| Formula | Symmetry | Case | Method | Remark | Result |
|---|---|---|---|---|---|
| VMoSi2 | Pmm2 | - | PET-OMAD-S (machine-learned potential) | without LO-TO splitting | top optical phonon 446 cm⁻¹ |
| As1 La2 Ni2 P1 | P-6m2 | - | PBEsol | - | density of states within about 0.2 eV of the Fermi level 0.469 states/eV per atom; shear modulus (Hill average) 50.07 GPa; Young's modulus (Hill average) 130.9 GPa; elastic constant C11 194.7 GPa; elastic constant C12 98.59 GPa; elastic constant C13 74.54 GPa |
| Al5 Rh1 | I4/mcm | - | SG4 | - | volume 16.3 Å³ per atom |
| Rb2CaCd2Te4 | C2/m | - | SOGGA11 | - | energy of formation -0.99 eV per atom |
| chalcopyrite BeSiAs2 | I-42d | - | PBEsol | - | lowest optical phonon at the zone centre (negative if imaginary) 114.8 cm⁻¹; mean lattice thermal conductivity at 300 K 112.1 W/(m K); lattice thermal conductivity across the c axis at 300 K 110.3 W/(m K); lattice thermal conductivity along the c axis at 300 K 115.8 W/(m K); mean lattice thermal conductivity at 300 K with a single isotope of each element 113.1 W/(m K) |
| Cd3 Mg1 S3 Se1 | P3m1 | (0001) biaxial strain, ε = +1.2% | PBEsol | doubtful | static permittivity 9.3 |
| Mo6 Ta1 | R-3m | (0001) biaxial strain, ε = +1% | EAM (force field) | - | volume 16.1 Å³ per atom |
| In1 N4 Sc2 Y1 | R3m | - | r²SCAN | doubtful | hole mass (harmonic mean over directions) 0.425 m_e |